DFT results

We ran r²SCAN + a Boltzmann size-effect model on Heusler LuCu2In ((111) top surface, current along [10-1], single crystal with fully diffuse surfaces) (remark: not checked against measurements; its bulk resistivity comes from a calculation that missed its lab check) and found that its resistivity of a 5 nm wide square wire at 295 K is 46.7 μΩ·cm, its resistivity of a 10 nm wide square wire at 295 K is 29.7 μΩ·cm and its resistivity of a 20 nm wide square wire at 295 K is 21.4 μΩ·cm.